When an H atom (of a hydroxyl; nearest O at 0.992 and 1.73 Å; its O has In at 2.18 Å (which has 6 O), In at 2.23 Å (6 O)) at interstitial H (charge -1; as a hydroxyl; nearest metals Zn at 2.6 Å, In at 2.6 Å, In at 2.7 Å, Ga at 3.0 Å and In at 3.4 Å) in amorphous InGaZnO4 (cooled at 270 K/ps) is calculated with HSE06 on r2SCAN geometries (remark: such values missed their lab check, which had only other elements; a learned potential made the glass; metals trap two of the electrons, and in HSE06 such forms are almost never as stable as charge +1), the nuclear quadrupole coupling constant C_Q of ²H is 0.213 MHz and the η (EFG) is 0.12.